Calculated properties

| Crystal | Symmetry | Method | Result |
|---|---|---|---|
| Na$_{4}$SiO$_{4}$ (tetrasodium orthosilicate) | P$\bar{1}$ | r²SCAN | effective mass of holes at 19° to the bc-plane normal 15 m_0; m$_{h}$* at 13° from [011] 16 m_0; effective hole mass at 16 degrees from the direction perpendicular to the a–c plane 28 m_0 |
| C$_{8}$H$_{7}$KO$_{2}$S | P2$_{1}$/c | r2SCAN+rVV10 | hole effective mass along the b axis 9.1 m_0; hole mass 4° off the ab-plane normal 14 m_0; hole effective mass m$_{h}$* at 4° from [100] 36 m_0 |
| thallium indium disulfide-III | - | r²SCAN | effective hole mass parallel to the ab plane 2.2 m_0; hole effective mass along c 0.16 m_0 |
| K$_{2}$FeSnCl$_{6}$ | P$\bar{1}$ | r2SCAN+U+rVV10 | effective mass of holes at 10° to the b-axis 1.0 m_0; hole effective mass m$_{h}$* at 19° from [100] 1.8 m_0; hole mass 2° off the ab-plane normal 13 m_0 |
| Ba2GaMoO6 | I4/mmm | r2SCAN+U | effective hole mass parallel to the ab plane 3.3 m_0; hole effective mass along c 6.0 m_0 |
| RbKFe$_{2}$Cl$_{8}$ | C2/m | r2SCAN+U+rVV10 | effective mass of holes at 9° to the bc-plane normal 2.2 m_0; hole effective mass along the b axis 4.2 m_0; hole effective mass m$_{h}$* at 9° from [001] 10 m_0 |
| Ba$_{2}$ZnBi$_{2}$ | Cmc2$_{1}$ | r2SCAN+rVV10 | a-axis hole effective mass 0.11 m_0; hole effective mass along the b axis 0.53 m_0; hole effective mass along c 0.80 m_0 |
| Rb$_{4}$AuH$_{3}$ | Pmmm | r2SCAN+rVV10 | a-axis hole effective mass 0.92 m_0; hole effective mass along the b axis 1.4 m_0; hole effective mass along c 2.2 m_0 |